crystal & space group & system & method & remark & result \\
\hline
AuAlSe2 & P3m1 & - & revPBE & - & calculated VBM–CBM gap 0.0 eV \\
Pt$_4$Au$_3$ & R3m, No. 160 & - & PBE & doubtful: it includes the strain energy of another functional's geometry & formation energy 0.1 eV atom⁻¹ \\
Sr$_3$GaNbO$_7$ & I4mm, No. 107 & -1% biaxial strain in the (001) plane & MACE-MPA-0 (machine-learned potential) & - & mean atomic volume 14 Å3/atom \\
MnNbP2 & P-3m1 & - & PBE & - & calculated VBM–CBM gap 0.0 eV \\
La$_3$TiBi$_2$O$_9$ & Cmmm, No. 65 & - & PBEsol & - & electronic density of states near the Fermi level (within about 0.4 eV) 0.642 states/eV per atom \\
GeSi$_2$N$_4$ & P2$_1$/m, No. 11 & +1.5% biaxial strain in the (001) plane & PBEsol & - & mean atomic volume 11 Å3/atom \\
V$_2$MoS$_6$ & - & two-dimensional (2D) nanosheet & PBEsol & doubtful: the gap is so narrow that the bands may be crossed or inverted & calculated lowest direct bandgap 0.056 eV \\
CrTiVN$_3$ & P3m1, No. 156 & - & PBEsol & doubtful: this method may have relaxed the cell to another structure than the given one & formation energy -1.2 eV atom⁻¹ \\
In3GaSe4 & P3m1 & +2.4% uniaxial strain along [1-100] & PBE+D3(BJ) & - & mean atomic volume 29 Å3/atom \\
Pb3HfTi2O9 & Cm & - & SevenNet-l3i5+D3(BJ) (machine-learned potential) & without LO-TO splitting & highest-frequency Γ mode without LO–TO splitting 794 1/cm \\
matlockite-type SrFBr & P4/nmm, No. 129 & -2% uniaxial strain along [110] & PBEsol & - & electron effective mass 0.33 mₑ \\
CoPt$_7$Si$_8$ & Pm, No. 6 & - & PBE & - & ⟨d⟩ from the Co site to its 10 NNs 2.595 Å \\
diamond-cubic Ge & Fd-3m & at 8 GPa & LDA & - & calculated lowest direct bandgap 0.636 eV \\
HfAuAl & F$\bar{4}$3m, No. 216 & - & r²SCAN & without LO-TO splitting & highest-frequency Γ mode without LO–TO splitting 258 1/cm \\
spinel Ge$_3$N$_4$ & - & - & B3LYP & - & calculated VBM–CBM gap 3.9 eV \\
hexagonal ReMo₃S₈ & P-6m2, #187 & pressure: 1.5 GPa & PBE+D3(BJ) & - & mean atomic volume 17 Å3/atom \\
ZrTi$_6$N$_7$ & C2/m, No. 12 & -1.6% biaxial strain in the (001) plane & r²SCAN & - & cell length a 13.06 Å; b 2.985 Å; cell parameter along the c axis 7.504 Å; theoretical density 5.819 g cm⁻³; nearest-neighbor distance averaged over all atoms 2.082 Å; shortest center-to-vertex distance in the Ti coordination polyhedron 2.031 Å \\
FePtPdNi & Pmmm & +3% biaxial strain in the (001) plane & PBE & - & cell length a 3.783 Å; b 3.959 Å; cell parameter along the c axis 3.734 Å; theoretical density 12.35 g cm⁻³; nearest-neighbor distance averaged over all atoms 2.658 Å; shortest center-to-vertex distance in the Pd coordination polyhedron 2.658 Å \\
ordered Sc$_{0.875}$Al$_{0.125}$N & C2/m, No. 12 & +2.4% uniaxial strain along [100], other dimensions held & PBEsol & - & strain energy per atom 7.025 meV per atom; uniaxial stress σ (positive in tension) 8.569 GPa \\
Ba$_2$SrHfTi$_2$O$_9$ & Cmmm, No. 65 & -1% biaxial strain in the (001) plane & r²SCAN & - & longest Sr bond length in the first coordination shell 2.828 Å; ε$_{zz}$ (z normal to the (001) plane) 0.629 % \\
2H-CuInO2 & P63/mmc & - & r²SCAN & doubtful: it includes the strain energy of another functional's geometry & formation energy -1.4 eV atom⁻¹ \\
In$_2$AlSbAs$_2$ & I$\bar{4}$m2, No. 119 & -2% biaxial strain in the (001) plane & PBE & - & ε$_{zz}$ (z normal to the (001) plane) 2.088 % \\
HfZrTi2O8 & C222 & -1.6% uniaxial strain along [001] & PBE & - & calculated VBM–CBM gap 2.2 eV \\
LuYO$_3$ & P3m1, No. 156 & on the lattice of LaYO3 & mBJ & - & hole effective mass m$_h$* harmonically averaged over directions 1.354 mₑ \\